## Ta3Nb2C5 (space group C2/m)
GGA-PBE results
ΔEf: -0.64 eV per atom

## rhombohedral TiIrO3 (space group R3c)
GGA-PBE results
DOS near EF (about ±0.2 eV): 0.631 states/eV per atom
spin polarization ratio near the Fermi energy: 68.16 %
maximum atom-resolved spin moment: 0.516 μ_B